DFT results

HSE03 predicts that a sheet of scandium chloride (ScCl3) has an ionization potential of 9.00 eV.

CHGNet 0.3.0 (machine-learned potential) gives GeSi2O6 (C222) (+2% uniaxial strain along [010]) an energy relative to the unstrained cell of 1.455 meV/atom and a uniaxial stress, positive in tension of 1.579 GPa.